Calculated properties

La2MoO6 (I-42m) by r2SCANh -> ε(0) 14.3
TiWO2 (#31) by DFT (r2SCAN) -> enthalpy of formation -2.26 eV per atom
Cu3HfTa3O11 (#9) by r2SCAN+U -> density 8.42 g/cm3, energy above the convex hull of competing phases 24 meV atom⁻¹
Cu3AgP8 (P1) by DFT (r2SCAN) -> density 4.50 g/cm3, energy above the convex hull of competing phases 22 meV atom⁻¹, cohesive energy 3.60 eV per atom
Li4Cu3 (P6/mmm), spin-orbit: if heavy by isotropic Eliashberg theory in r2SCAN -> superconducting Tc within the isotropic approximation to Eliashberg theory 0.1 K
BaCu2O4 (#65), temperature: 900, bands: hse06, carriers: electrons, doping: 19 by strained cells' levels (r2SCAN, without spin-orbit coupling) -> deformation potential constant E1 for electrons 1.3 eV
CaAg2 (#74) by r2SCAN, from the optical spectrum -> plasma frequency of the Drude term 5.27 eV
Na2NiO2 (#36), temperature: 300 by Boltzmann equation in the hybrid HSE06 -> average κL at room temperature (HSE06, BTE) 9.19 W/m-K, κL along the lowest-κL direction (HSE06, 300 K) 3.11 W/m-K, HSE06 anisotropy ratio (max/min) of the lattice thermal conductivity at room temperature 6.6, HSE06 average phonon linewidth-to-frequency ratio at room temperature 2.0 %, coherence fraction κC/κL at room temperature (HSE06, BTE) 4.01 %
NbCu7 (#225) by DFT (r2SCAN) -> total magnetic moment per atom 0.24 μB/atom
TiV2O7 (#5) by r2SCAN+U (remark: without LO-TO splitting) -> highest Γ-point phonon frequency 1027 1/cm
Mg2Mn3O8 (#166) by hybrid DFT (HSE06) (remark: the magnetic order is undecided) -> total magnetic moment per atom 0.69 μB/atom
Tl11Nb3O12(TeO3) (R3) by hybrid DFT (HSE06) -> total magnetic moment per atom 0.00 μB/atom
Ga2TaNb3O12 (#12), (100)-oriented surface by DFT (r2SCAN) -> work function Φ 4.08 eV
NiMn2GaO6 (#1), (11-20)-oriented surface by DFT (r2SCAN) -> E_surf 1.39 J/m2
GeTe2O8 (#12) by vdW-DF3-opt2 -> mean atomic volume 12.8 Å³ per atom
LuNi2O4 (#227) by DFT (r2SCAN) -> enthalpy of formation -1.96 eV per atom
SrCaVMoO6 (#4) by DFT (r2SCAN) -> enthalpy of formation -2.84 eV per atom
Re8CuAl5 (#99) by DFT (r2SCAN) -> calculated electronic band gap 0.00 eV
Ta6O (#2), (1-10)-oriented surface by DFT (r2SCAN) -> E_surf 2.37 J/m2
Mg2HgTe3 (#156), carriers: both by hybrid DFT (HSE06) -> minimum eigenvalue of the electron effective mass tensor at the HSE06 level 0.10 m0, largest principal electron effective mass (HSE06) 0.20 m0, electron density-of-states effective mass (HSE06) 0.12 m0, assured DOS mass md* for electrons from HSE06 0.12 m0, electron complexity factor (HSE06) 1, assured Fermi surface complexity factor for electrons from HSE06 1
witherite (BaCO3) (Pnma) by hybrid DFT (HSE06) -> ε(0) 7.9; vs experiment: static permittivity = 8.53 (291 K, at 200 kHz)
SOF2 (#31) by hybrid DFT (HSE06) -> calculated Eg^dir 7.13 eV
Co5Pt2 (#12) by DFT (r2SCAN) -> mean atomic volume 12.3 Å³ per atom
InGa (#123), (211)-oriented surface by DFT-PBEsol -> work function Φ 4.06 eV
LiAuSb (#194) by DFT-PBEsol -> enthalpy of formation -0.37 eV per atom
V3RhN (#221) by DFT (r2SCAN) -> bulk modulus B0 249 GPa
InSn3Sb (#9) by r2SCAN+rVV10 -> mean atomic volume 35.1 Å³ per atom
Ti2V3C5 (#12), (31-2)-oriented surface by DFT (r2SCAN) -> work function Φ 4.03 eV
MgHf3S6 (#141) by r2SCAN+rVV10 -> width of the hyperbolic energy window 0.00 eV, metric chroma (C*) 16, CIE L* 44, a* -1, CIE b* -16, smallest eigenvalue of the plasma frequency tensor 2.37 eV
GdLu3O6 (#73), (011)-oriented surface by DFT (r2SCAN) -> E_surf 1.39 J/m2
Ti2CN (#123) by DFT (r2SCAN) -> lowest principal value of ρe-ph at room temperature from r2SCAN with any correction for spin-orbit interaction 13.68 μΩ·cm
Ti3Ta2V4WO20 (#65) by r2SCAN+U -> calculated electronic band gap 1.07 eV